Calculated properties

At the HSE06 level, a Ge DB (Ge_2Si back-bonded) near SiO2/relaxed Si0.25Ge0.75(001) (at a depth of 0.5 Å in the Si0.25Ge0.75 from interface 2) (remark: one site in one model) shows an integrated spin density in charge state 0 of 1 μ_B, a shortest interatomic distance from the Ge atom to a bonded neighbour, Si, charge state 0 of 2.363 angstrom, an IAO charge on the germanium atom (q = 0) of -0.06 e and a Hirshfeld spin on the main spin-bearing atom, Ge, q = 0 of 0.58 μ_B.
At the RPBE + defect scattering theory level, off-center substitutional Cl at the Au site in AlAu in P21/m (2e Au sublattice, 1st-neighbour Al at 2.61 Å, β = 92°) (remark: not checked against measurements) shows a direction-averaged residual resistivity per atomic percent in the dilute limit of 21.5 μΩ cm per at.%.
According to LAK on r2SCAN geometries, a Ga atom (neighbours O at 1.82, 1.82 and 1.87 Å; nearest metal In at 3.20 Å; 1.78 Å from the defect) with the most spin in its sphere at an O vacancy (charge +1; the missing O was bonded to 1 In and 2 Ga; nearest metals Ga at 1.8 Å, Ga at 2.1 Å, In at 2.6 Å, Ga at 3.3 Å and Zn at 3.6 Å) in amorphous In-Ga-Zn oxide (In:Ga:Zn = 3:2:1) (remark: not checked against measurements; a learned potential made the glass; it may ionize in a larger cell; the isotropic part lacks core polarization; this form is never the stable one in HSE06) has a ⁶⁹Ga isotropic HFC constant of 1699 MHz, a smallest-magnitude principal value of the ⁶⁹Ga hyperfine tensor of 1635 MHz, a ⁶⁹Ga hyperfine principal value (intermediate in magnitude) of 1636 MHz and a largest-magnitude principal component of the gallium-69 hyperfine interaction of 1826 MHz.
At the ωB97M-V//ωB97X-D3(BJ) level, the gas-phase ion-pair formation e⁻ + HfCp2(NH2) → HfCp(NH2)⁺ + Cp⁻ + e⁻ (remark: not checked against measurements) shows a 0 K thermochemical limit for the reaction of 8.85 eV.
According to rev-vdW-DF2//r2SCAN+rVV10, the ligand transfer F* + Hacac → acac* + HF, which hands acac to a top Al atom (originally bonded to 6 F) on 6-coordinate surface site on α-AlF3(01-12) (simulation cell with a 1.92 nm² cross-section parallel to the surface) (remark: r2SCAN+rVV10 missed its lab check on barriers; a lower path may exist; the barrier may be largely the molecule's release from another site) has a barrier height measured from the adsorbed state of 2.10 eV, a TS energy relative to separated reactants of 0.02 eV and a reverse barrier from the adsorbed products of 1.99 eV.
At the a collision-limit estimate on r2SCAN-D4//PBE0-D3(BJ) level, the gas-phase reaction GeMe3(GeH3) → GeMe3 + GeH3 (remark: not checked against measurements) shows a common logarithm of an upper bound on the high-pressure-limit rate constant in s⁻¹ at 200 °C of -12.5, a common logarithm of an upper bound on the high-pressure-limit rate constant in s⁻¹ at 300 °C of -7.1 and a common logarithm of an upper bound on the high-pressure-limit rate constant in s⁻¹ at 400 °C of -3.3.
At the LDA level, Pca2₁ HfO2 with Y on 12.5% and Nb on 12.5% of the cation sites (σ = 0, Hf24Y4Nb4O64 SQS (one configuration), lowest path found for P reversal of 32 f.u., no constraint on the path) (remark: not checked against measurements) shows a polarization switching barrier of 36.1 meV per formula unit.
According to transition-state theory on ωB97M-V//r2SCAN+rVV10, tetrakis(dimethylamido)hafnium adsorbed on a full inhibitor layer of bis(dimethylamino)dimethylsilane (bound by SiMe2(NMe2)2 + H* → SiC4H12N* + C2H7N; 2.3 per nm²) on hydroxylated m-ZrO2(-111) with 4.5 bridging OH/nm² (cell footprint 1.33 nm²) (remark: not checked against measurements; the reference layer relaxed to a lower form; with estimated vibrations) has a log10 of the molecular desorption rate constant in s⁻¹ at 150 °C of 12.5.
According to r2SCAN, Ti-substituted Pca2₁ Hf0.5Zr0.5O2, 6.25% of cation sites ((001) film, +1% biaxial strain, one Hf15Zr15Ti2O64 SQS, lowest-barrier unconstrained switching path found, 32 f.u.) (remark: not checked against measurements; the path passes a structure below both polar states) has a polarization switching barrier of 8.9 meV per formula unit.
At the HSE06 level, a stack of amorphous HfO2 between Pt(111) electrodes (interface 2) (remark: one small model of the interface; run without spin; this method failed its lab check on electron barriers) shows a hole barrier Φh (EF to oxide VBM) of 2.13 eV.
According to PBEsol, the band of the O-H stretch of hydrogen-bonded OH bonded to Si (one mode per cell) at the reacting site before the step O-H* + (O)2HfCl2* → (O)3HfCl* + HCl (earlier: HfCl4 binds at O-H and loses Cl as HCl, then the grafted group loses Cl as HCl to another O-H) on amorphous SiO2 with 4.1 OH per nm² (1.5 nm² cell) (remark: one small patch, and a learned potential made the glass) has an average length of the bonds undergoing the stretching vibration of 0.986 angstrom.
According to r2SCAN+rVV10, Sn(NMe2)4 adsorbed on a free monolayer of MoS2, with one top S in 16 missing (coverage 0.72 per nm², intact) has a minimum nonbonded H(ads)···Mo(surf) distance of 3.31 angstrom, a maximum change in Sn–N bond length upon adsorption of -0.021 angstrom and a maximum change in C–N bond length upon adsorption of -0.012 angstrom.
According to ωB97M-V//ωB97X-D3(BJ), gaseous SiHMe(OEt)2 (name: diethoxy(methyl)silane (DEMS)) has an O 2p weight in the hole orbital created by vertical ionization of 68 %, a H 1s weight in the hole orbital created by vertical ionization of 16 %, a C 2p weight in the hole orbital created by vertical ionization of 12 % and a root-mean-square radius of the orbital emptied on vertical ionisation of 2.0 angstrom.
At the transition-state theory with Eckart tunneling on r2SCAN-D4//ωB97X-D3(BJ) level, the gas-phase ligand-exchange reaction RuCl4 + BH3 → RuHCl3 + BH2Cl (remark: not checked against measurements; in ωB97M-V at 300 °C it's limited by collisions, so only an upper bound; a ground state's spin is unsure; overstated, as the saddle lies below the reactants) shows a log₁₀ of the rate coefficient in cm³ molecule⁻¹ s⁻¹ at 100 °C in the high-pressure limit of -9.2, a log₁₀ of the rate coefficient in cm³ molecule⁻¹ s⁻¹ at 200 °C in the high-pressure limit of -9.2, a log₁₀ of the rate coefficient in cm³ molecule⁻¹ s⁻¹ at 300 °C in the high-pressure limit of -9.1 and a log₁₀ of the rate coefficient in cm³ molecule⁻¹ s⁻¹ at 400 °C in the high-pressure limit of -9.1.
At the PBEsol + non-self-consistent spin-orbit coupling on rescaled r2SCAN geometries level, a freestanding 0.69-nm-thick (100)-oriented thin film of ZrN in Fm-3m (thickness 3 ML, temperature 300 K, current direction [001]) (remark: not checked against measurements) shows a Sharvin conductance per width GSh/W at a Fermi-level offset of -0.2 eV of 7.36 G₀/nm, a Sharvin conductance per width GSh/W at a Fermi-level offset of -0.1 eV of 7.76 G₀/nm, a Sharvin conductance per width GSh/W at a Fermi-level offset of +0.1 eV of 7.93 G₀/nm and a Sharvin conductance per width GSh/W at a Fermi-level offset of +0.2 eV of 8.04 G₀/nm.
According to r2SCAN, an In atom (bonded to 5 O; to 6 O without the defect; 2.74 Å from the defect) at an O vacancy holding one H (charge -1; as H on metal; the missing O was bonded to 4 In; nearest metals In at 1.9 Å, In at 2.0 Å, In at 2.5 Å, In at 2.7 Å and Ga at 3.6 Å) in InGaZnO4 (amorphous, low density, 5.53 g/cm³) (remark: not checked against measurements; a learned potential made the glass; metals trap two of the electrons, and in HSE06 such forms are almost never as stable as charge +1; includes a lasting rearrangement of the glass; without the cell's charged background, about 0.2 eV higher per unit of positive charge; with the core hole its sign may differ) has an initial-state In 1s core-level shift (CLS) from the mean In binding energy in the defect-free film of -0.20 eV and a ΔEB(In 1s, initial state) with respect to the same site in the defect-free cell of -0.12 eV.
According to LDA, ZrO2 in the polar orthorhombic Pca2_1 structure with Gd replacing 12.5% and Ti replacing 6.25% of the cations, charge-balanced by vacancies on 3.12% of the O sites (σ = 0, Zr26Gd4Ti2O62 SQS (one configuration), lowest path found for P reversal of 32 f.u., no constraint on the path) (remark: not checked against measurements; the polar phase is strongly distorted) has a polarization switching barrier of 75.6 meV per formula unit.
According to RPBE on r2SCAN+rVV10 geometries, an orthorhombic (Pca2_1) HfO2(111) ferroelectric capacitor with W-terminated WN(0001) electrodes at zero bias (sharp-interface monodomain model, 6 cation planes, WN (NiAs prototype) strained to the film's in-plane cell, cubic fluorite reference for P) (remark: not checked against measurements; the electrode is strained by up to 5.0%) has an electric field across the film thickness (negative when opposing the polarisation) of 4.5 MV/cm.
According to PBEsol on HSE06 geometries, interstitial H (charge -1; 1.2 Å into the monoclinic HfO2 from the interface; nearest its centre are H at 0.0 Å, Hf at 2.0 Å and Hf at 2.0 Å) in a stack of monoclinic HfO2(001) on amorphous SiO2 (remark: atoms' shifts narrowly missed their lab check; one small model of the interface) has a defect-induced initial-state O 1s binding-energy shift for one atom 3.7 Å from the defect center (higher-valued of 2 site types at that distance) of -0.27 eV, a change in initial-state O 1s binding energy caused by the defect at one atom 3.8 Å from its centre of -0.42 eV and a change in initial-state O 1s binding energy caused by the defect at one atom 3.9 Å from its centre of -0.42 eV.
At the ωB97M-V/SMD//B3LYP-D4 with 12 explicit outer waters plus a DLPNO-CCSD(T) correction found without them level, the dissociation of C3H7NO2S into H⁺ and C3H6NO2S⁻ in aqueous solution (ligand, in any protonation state: L-cysteinate) (remark: the method's mean absolute error on like measurements is 1.0 log units) shows a −log₁₀ Ka (T = 25 °C) of 8.4.
At the rev-vdW-DF2 level, a bilayer of H-WSTe (Te-W-S from the bottom) on MoSe2 midway between AbA BcB and AbA CaC stacking (sites labeled bottom to top, uppercase for anions and lowercase for cations, strained to the same lattice parameter) (remark: not checked against measurements) shows an electrostatic potential offset between vacuum plateaus (top minus bottom) of -1245.9 mV.
According to transition-state theory on optB88-vdW//r2SCAN+rVV10, the reaction AlMe3 → C3H8Al* + H* (by C-H scission; AlMe3 = trimethylaluminium) on clean (110) surface of tungsten (10 Pa gas pressure, 1.13 nm² cell) (remark: r2SCAN+rVV10 missed its lab check on sticking probabilities; a lower path may exist; with estimated vibrations) has a base-10 logarithm of the per-site net rate in s⁻¹ at 150 °C, assuming no competing reactions of 4.5, a base-10 logarithm of the per-site net rate in s⁻¹ at 250 °C, assuming no competing reactions of 4.4, a base-10 logarithm of the per-site net rate in s⁻¹ at 350 °C, assuming no competing reactions of 4.4 and a base-10 logarithm of the per-site net rate in s⁻¹ at 450 °C, assuming no competing reactions of 4.4.
At the PBE0-D3(BJ) level, the gas-phase reaction GeCl4(NH3) → GeCl4 + NH3 (remark: not checked against measurements) shows a bond dissociation energy at 298 K (as an enthalpy) of 18.0 kJ mol⁻¹ and a ΔS(298 K, 1 bar) for the reaction of 137 J/(mol K).
According to r2SCAN+rVV10//rev-vdW-DF2, the reaction CH3CHCHCH2* → CH2CHCHCH2* + H* on Mo(110) (remark: the same calculation in rev-vdW-DF2 missed its lab check) has an ETS − EIS, with the adsorbed reactant as initial state of 0.33 eV.